gaseous Co(CO)(NO)(PH3), name: carbonyl(nitrosyl)(phosphine)cobalt / ωB97M-V//ωB97X-D3(BJ) (remark: not checked against measurements; unsure, as CCSD(T) disagrees; spin-contaminated) / vertical detachment energy of the anion: 1.34 eV
polar orthorhombic ZrO2 (space group Pca2_1) with 12.5% of the cations replaced by Sc and 12.5% by Nb, unstressed, disorder represented by a single Zr24Sc4Nb4O64 quasirandom cell / r2SCAN+rVV10 / effective number of nearest neighbors of O: 3.3 / mean bond length at O sites: 2.125 Å
MgCp2 adsorbed on Si(100)-(2×1), with one OH and one H on each dimer, and every OH on the same side of the row, molecular adsorption, coverage 0.85 nm⁻² / ωB97M-V//r2SCAN+rVV10 (remark: not checked against measurements) / electronic adsorption energy ΔE_ads, exothermic negative: -0.74 eV
a-InGaZnO4 obtained at a quenching rate of 3 K ps⁻¹, O vacancy (charge +1; the missing O was bonded to 2 Ga and 1 Zn; nearest metals Ga at 1.8 Å, Zn at 2.0 Å, Ga at 2.6 Å, Ga at 3.0 Å and Zn at 3.5 Å) / HSE06 (remark: not checked against measurements; a learned potential made the glass) / energy measured from the midpoint of the two neighbouring charge states' energies (never thermodynamically stable if positive): 1.63 eV
amorphous indium-gallium oxide (3:1 In:Ga), O atom (bonded to 4 In; 3.95 Å from the defect) at interstitial H (charge +1; as a hydroxyl; nearest metals In at 2.6 Å, In at 2.7 Å, In at 2.8 Å, Ga at 2.9 Å and In at 3.5 Å) / r2SCAN (remark: such values missed their lab check; a learned potential made the glass) / NQCC C_Q for ¹⁷O: -2.99 MHz / EFG asymmetry parameter η: 0.64
pyridine adsorbed on α-cristobalite SiO2(101) with 4.9 Si-CH3 per nm², molecular adsorption, coverage 0.61 nm⁻² / CCSD(T)-corrected RPA+rSE//r2SCAN+rVV10 (remark: not checked against measurements) / electronic adsorption energy ΔE_ads, exothermic negative: -0.34 eV
gaseous GaO, name: gallium monoxide / ωB97M-V//ωB97X-D3(BJ) (remark: not checked against measurements) / vertical IE: 10.05 eV / adiabatic ionization energy: 9.80 eV / EA (vertical): 2.52 eV / vertical detachment energy of the anion: 2.52 eV
rutile SnO2, Y_Sn, lowest-energy structure taken separately for each charge / DD-r2SCAN (remark: not checked against measurements) / V_rel (q = -1, E_F = VBM): 10.3 Å^3 / trace of the relaxation volume tensor for q = -1, E_F at the CBM: 1.7 Å^3 / change in formation energy per unit tensile biaxial strain in the (001) plane for charge state -1 with the Fermi level at the valence band maximum: -157 meV/% / dE_f/dε (uniaxial stress ∥ [100], tensile ε > 0, q = -1, E_F = E_VBM): -31 meV/%
reaction SiN(CH3)2* + H* → HN(CH3)2* + Si* on Mo/Si-terminated tetragonal MoSi2(110) / RPBE//rev-vdW-DF2 / E_TS − E_IS, with the reactants adsorbed separately as the initial state: 1.30 eV
wurtzite ZnO (P63mc), vacancy of O next to a vacancy of O, charge +1, spin 1/2, about C1 symmetry, nucleus: O with 4 Zn at 1.93 to 2.00 Å, 3.8 Å from the atom with the most spin / DD-PBE0 on HSE06 geometries (remark: this charge is never the stable one) / isotropic ¹⁷O HFCC: -18.0 MHz / anisotropic ¹⁷O hyperfine coupling constant b (A∥ = a + 2b): -3.58 MHz / quadrupolar coupling constant χ of oxygen-17: -0.84 MHz / Voronoi atomic spin population ρ: 0.024 electrons
the reaction SiBrN(CH3)2* → SiN(CH3)2* + Br* on Si-terminated C54-TiSi2(111) / rev-vdW-DF2 (remark: this method missed its lab check) / activation energy from the adsorbed reactant: 0.50 eV
bare Ru(0001), reaction Hf(NEtMe)4 → Hf(NEtMe)3* + NEtMe* (Hf(NEtMe)4 = tetrakis(ethylmethylamido)hafnium) at a full inhibitor layer of bis(dimethylamino)dimethylsilane (bound by SiMe2(NMe2)2 → SiC6H17N2* + ½ H2; 1.9 per nm²), 1.57 nm² cell / optB88-vdW//r2SCAN+rVV10 (remark: not checked against measurements; an unconfirmed saddle; the inhibitors move aside, over an unknown barrier) / saddle-point energy relative to the isolated reactants: 2.22 eV / surface reaction barrier starting from the adsorbed state: 3.27 eV / E_TS(inhibited) − E_TS(uninhibited), each at its best site: 4.53 eV